First-principles data

interfacial Ta in the Ir(111)/Ti-TiN(111) coincidence interface (Ti-terminated TiN), 1 solute per 1.02 nm², 16:13 surface unit cell match, twist angle 13.9°, TiN strain 0.8% and 0.8% by PBEsol (remark: the same calculation in r2SCAN missed its lab check; an idealized interface, with no sites tried inside the TiN; the conductor would break within itself first) -> Rice-Wang change in the work of separation per solute atom (negative if embrittling) (solute on the Ir fracture surface) -0.39 eV
wurtzite-type Al0.67Sc0.33N(0001) capacitor with Ti-terminated TiC(111) electrodes at zero bias, thickness = 8 cation planes, lower-concentration cation in ordered zigzag chains, misfit strain applied to the rock-salt TiC electrodes, abrupt interfaces and a single domain assumed by RPBE on r²SCAN+rVV10 geometries (remark: not checked against measurements; the electrode is strained by up to 7.1%; a band edge is near the Fermi level in r2SCAN+rVV10, so carriers may spill into the film) -> out-of-plane electric field in the film (negative if it opposes the polarization) -2.3 MV/cm
gaseous NbCl3 by ωB97M-V//PBE0-D3(BJ) -> energy of the broken-symmetry singlet relative to the triplet 16.1 kJ/mol
transition state (TS) of CH3CH2OH(g) + Si(OCH3)(OSiH3)3(g) → Si(OH)(OSiH3)3(g) + CH3CH2OCH3(g), singlet path; second reactant: a molecular model of a methoxy group; surface modeled: silica by ωB97X-D3(BJ) -> C-O distance (forming bond) 2.09 Å, C-O Mayer bond order (forming bond) 0.37
the reaction Ru(acac)2(CO)2(g) + 25/2 O2(g) → Ru(s) + 12 CO2(g) + 7 H2O(g), acac: acetylacetonate by r²SCAN+rVV10//rev-vdW-DF2 (remark: this method missed its lab check, putting depositions too far uphill) -> electronic reaction energy -50.41 eV, reaction free energy with each gas at 1 bar (200 °C) -53.57 eV, reaction free energy with each gas at 1 bar (300 °C) -54.26 eV, reaction free energy with each gas at 1 bar (400 °C) -54.95 eV
C at the Σ13(510)[001] symmetric tilt GB in bcc Mo, 1.32 solute atoms/nm² by PBEsol (remark: the same calculation in r2SCAN missed its lab check) -> segregation energy from its most stable site in bulk Mo (negative if bound) (most stable site) -2.66 eV
gas-phase reaction POCl3 → POCl2 + Cl by CCSD(T)//PBE0-D3(BJ) -> bond dissociation enthalpy at 298 K 354.9 kJ/mol
GaN (gallium mononitride), nitrogen monovacancy (V_N), direction-averaged, q = +3, n_def = 1e20 cm⁻³, carrier-phonon scattering not included by HSE06 (partly with r²SCAN force constants) + T-matrix and Boltzmann transport (remark: the same calculation in r2SCAN missed its lab check on dopants that give free carriers; the defect's scattering is probably a little low; a lower structure may have been missed; this charge state may not be the stable one) -> lattice thermal conductivity at 300 K (free paths limited by boundaries to 20 nm) 14.7 W/(m K), lattice thermal conductivity at 300 K (free paths limited by boundaries to 100 nm) 29.3 W/(m K), lattice thermal conductivity at 300 K (free paths limited by boundaries to 1000 nm) 51.9 W/(m K)
Si (elemental silicon), Fe at an interstitial site adjacent to H at an interstitial site (Fe_{i}–H_{i}), charge +1, spin 1, about Cs symmetry, nucleus: Si with 1 H at 1.64 Å, 4 Si at 2.36 to 2.55 Å and 1 Fe at 2.44 Å, 2.44 Å from the atom with the most spin by r²SCAN on HSE06 geometries (remark: the isotropic part lacks core polarization) -> isotropic ²⁹Si hyperfine coupling a 19.7 MHz, axial ²⁹Si hyperfine coupling b (A∥ = a + 2b) -2.73 MHz
interstitial B at the coincidence interface of Si-terminated NiSi2(111) with Ti-terminated TiN(111), one solute atom per 0.88 nm², matched at 7:12 surface cells, rotated by 10.9°, TiN strained by -2.8% and -2.8% by PBEsol (remark: the same calculation in r2SCAN missed its lab check; an idealized interface, with no sites tried inside the TiN; the conductor would break within itself first; a host atom has crossed to the other face) -> Rice-Wang change in the work of separation per solute atom (negative if embrittling) (solute on the TiN fracture surface) -0.05 eV
bare Ir(111) slab, surface Ir atom (bonded to H and 9 Ir, and to Si of the adsorbate; 0.2 Å above the adsorbate-free surface's top heavy atom) beside the adsorbed product of the step SiH2Cl* → SiH2* + Cl* (earlier: SiH2Cl2 dissociates at its bond to Cl), coverage 0.98 × 10¹⁴ cm⁻² by PBEsol ΔSCF on r²SCAN+rVV10 geometries (remark: its lab check passed, but had no case like this; one H had left the Si atom beforehand, which the equation doesn't show; the product may have lower forms) -> core-level Ir 4f7/2 binding energy (from the Fermi level, calibrated to one measured line) 60.71 eV, core-level Ir 4f7/2 binding-energy shift (relative to the substrate's own line) -0.10 eV
low-density a-InGaZnO4 (ρ = 5.53 g/cm³), Zn atom (bonded to 3 O; to 4 O without the defect; 3.30 Å from the defect) at interstitial H (charge -1; as H on metal; nearest metals Ga at 1.7 Å, Zn at 1.8 Å, Zn at 2.1 Å, Zn at 3.3 Å and Ga at 3.7 Å) by LAK on r²SCAN geometries (remark: such values missed their lab check; a learned potential made the glass; usually not the lowest form at this charge; includes a lasting rearrangement of the glass) -> quadrupole coupling C_Q of ⁶⁷Zn 52.1 MHz
Si-N bond breaking by aqueous N(CH3)4⁺/OH⁻ etchant in the Si nitride model cluster Si(NH2)3-NHSiH3, 3 more waters included explicitly, 1 mol dm⁻³ etchant with its components already associated, proceeds associatively by PBE0-D3(BJ)/SMD//B3LYP-D4 (remark: this method missed its lab check; in ωB97M-V/SMD it lies below a neighboring minimum, so is no barrier from that side) -> Gibbs energy of the third transition state relative to the separated reactants (H transfer, 25 °C) 59.8 kJ/mol, Gibbs energy of the fourth transition state relative to the separated reactants (H transfer, 25 °C) 56.9 kJ/mol
an isolated pair of neutral V and Hg atoms, lowest electronic state found, relative to the separate atoms by scalar-relativistic ωB97M-V (remark: not checked against measurements) -> interaction energy (1.3 Å apart) 49.71 eV, interaction energy (1.4 Å apart) 33.76 eV, interaction energy (1.5 Å apart) 23.02 eV, interaction energy (1.6 Å apart) 15.72 eV, interaction energy (1.8 Å apart) 7.278 eV, interaction energy (2 Å apart) 3.259 eV
[CaF(H2O)7]⁺ dissolved in water, triangular dodecahedral, 2S+1 = 1 by B3LYP-D4/C-PCM with no outer waters -> bond length from Ca to F 2.408 Å, shortest bond length from Ca to water 2.402 Å, longest bond length from Ca to water 2.560 Å
gas-phase reaction CH3NC(CH3)NCH2 → CH3C(N)NCH2 + CH3 by rev-vdW-DF2//PBE0-D3(BJ) (remark: not checked against measurements) -> reaction enthalpy at 298 K 317.9 kJ/mol
NH2/NH-terminated amorphous Si3N4 (4.3 NH2/nm², 4.3 NH/nm²), (2,4-dimethylpentadienyl)(ethylcyclopentadienyl)ruthenium adsorbed, A = 1.16 nm² per cell by transition-state theory on optB88-vdW//r²SCAN+rVV10 (remark: not checked against measurements; one patch of a glass that a learned potential made; the slab has a lower form) -> Arrhenius activation energy of molecular desorption (250 °C) 1.01 eV, log10 of the rate constant of molecular desorption in s⁻¹ (150 °C) 6.1, log10 of the rate constant of molecular desorption in s⁻¹ (250 °C) 8.4, log10 of the rate constant of molecular desorption in s⁻¹ (350 °C) 9.9, log10 of the rate constant of molecular desorption in s⁻¹ (450 °C) 11.0
interstitial N in a stack of orthorhombic Hf0.5Zr0.5O2 between W(001) electrodes with 6.0 more O per nm², in the electrode's outer plane at interface 1, 7.5×10¹³ per cm² by r2SCAN (remark: one site in one model; only its sign was checked against measurements) -> shift of the electron barrier (positive if the effective work function rises) 0.01 eV
tetragonal barium metatitanate in P4mm, no. 99, Ti-site Y (Y_{Ti}) by DD-RSH-CAM (remark: the perfect host is probably unstable at 0 K; this method missed its lab check on levels) -> emission width at 300 K (electron capture at charge 0) 0.63 eV
Ge-doped o-ZrO2 (Pca2₁) at 12.5% of the cation sites, with the dopants layered in successive adjacent cation planes perpendicular to a, zero stress, Zr28Ge4O64 supercell, single domain, axis 1 ∥ long axis, axis 3 ∥ P (fluorite reference) by HSE06 (remark: not checked against measurements) -> elastic constant C11 310 GPa, elastic constant C22 377 GPa, elastic constant C33 381 GPa, elastic constant C23 135 GPa, elastic constant C13 95 GPa, elastic constant C12 131 GPa
reaction Ni(iPr-dad)* → Ni(CH3CH(CH3)NCHCHNC(CH3)CH3)* + H* on Ni(111), iPr-dad: 1,4-diisopropyl-1,4-diazabutadiene by rev-vdW-DF2 (remark: this method puts whole depositions too far uphill) -> reaction energy (each species adsorbed separately) -0.03 eV
single Ca atom on freestanding 1H-MoS2 monolayer with two adjacent S column vacancies (four S atoms missing) by RPBE on r²SCAN+rVV10 geometries (remark: not checked against measurements; assumes that the spin changes freely) -> barrier to pass through the sheet from where it lands 4.13 eV
freestanding (111)-oriented nonpolar Pbcn ZrO2 thin film with a thickness of 5 cation layers, indexing cell 5.0 Å × 5.6 Å × 5.2 Å, H2O uptake of 2 per 48 Å² per side by PBEsol on r²SCAN+rVV10 geometries (remark: not checked against measurements; the Pbcn crystal isn't quite a minimum; it may have no barrier to the lower form; sensitive to the arrangement of H; only metastable) -> magnitude of the difference between its faces' vacuum levels 0.00 eV
RhAl(110)/FE-Hf0.5Zr0.5O2(001) (Pca2_1)/RhAl(110) junction at zero bias (short circuit), 8-cation-layer film, cation-ordered, RhAl electrodes (CsCl structure) strained to the film's lattice, monodomain, sharp interfaces, polarization referenced to the cubic fluorite phase by r²SCAN+rVV10 (remark: the same calculation in HSE06 missed its lab check) -> electron barrier (interface that the polarization points away from) 1.62 eV, electron barrier (interface that the polarization points toward) 2.04 eV, hole barrier (interface that the polarization points away from) 3.00 eV, hole barrier (interface that the polarization points toward) 2.58 eV
[IrCl6]²⁻ dianion in the aqueous phase, octahedrally coordinated, doublet spin state by B3LYP-D4/C-PCM with 12 explicit outer waters -> mean bond length from Ir to Cl 2.365 Å, number of hydrogen bonds donated to the outer waters 0.00, number of hydrogen bonds accepted from the outer waters 8
corundum (aluminum(III) oxide), Al-site C adjacent to H at an interstitial site (C_{Al}–H_{i}), charge -1, spin 1/2, about C1 symmetry, nucleus: O with 3 Al at 1.75 to 1.83 Å, 2.31 Å from the atom with the most spin by r²SCAN on HSE06 geometries (remark: this charge is never the stable one) -> quadrupole coupling eQVzz/h of ¹⁷O 3.46 MHz, net spin on the atom (in its Voronoi cell) 0.062 electrons
the gas-phase reaction CoCp(chd) → CoCp + chd, chd: 1,3-cyclohexadiene by PBE0-D3(BJ) (remark: not checked against measurements) -> bond dissociation enthalpy at 298 K 232.0 kJ/mol, reaction entropy at 298 K and 1 bar 191 J/(mol K)
one W atom on free-standing pristine monolayer MoS2 in the 1H phase, under 2% biaxial tension by RPBE on r²SCAN+rVV10 geometries (remark: not checked against measurements) -> barrier to pass through the sheet from where it lands 1.93 eV
Rh(001)/P4mm-KNbO3(001)/Rh(001) junction in short circuit, 17 cation planes thick, ending in KO, fcc Rh strained to fit the film, abrupt single-domain model by LDA on r²SCAN+rVV10 geometries (remark: the same calculation in HSE06 missed its lab check; a band edge is near the Fermi level in r2SCAN+rVV10, so carriers may spill into the film) -> electron barrier (interface that the polarization points away from) 0.58 eV, electron barrier (interface that the polarization points toward) 0.00 eV, hole barrier (interface that the polarization points away from) 0.94 eV, hole barrier (interface that the polarization points toward) 1.52 eV
substitutional Rh on the Ti site in amorphous TiSi, averaged over the different sites by PBEsol on r²SCAN geometries (remark: not checked against measurements; a learned potential made the glass; some hops don't start from their lowest state; sites were chosen for an easy hop of the host's atom) -> barrier to hop into a neighbouring Ti vacancy 0.77 eV
H interstitial in a TiN(001)/monoclinic HfO2(010)/TiN(001) stack containing 3.7 additional O per nm², interface 1, 2.2 Å from the electrode's surface plane, 9.4×10¹³ /cm² by r2SCAN (remark: one site in one model; only its sign was checked against measurements) -> shift of the electron barrier (positive if the effective work function rises) 0.02 eV
an isolated pair of neutral Pd and Sb atoms, lowest electronic state found, relative to the separate atoms by scalar-relativistic Hartree-Fock (remark: not checked against measurements) -> interaction energy (1.4 Å apart) 46.92 eV, interaction energy (1.5 Å apart) 29.91 eV, interaction energy (1.6 Å apart) 18.97 eV, interaction energy (1.8 Å apart) 7.312 eV, interaction energy (2 Å apart) 2.469 eV, interaction energy (2.2 Å apart) 0.538 eV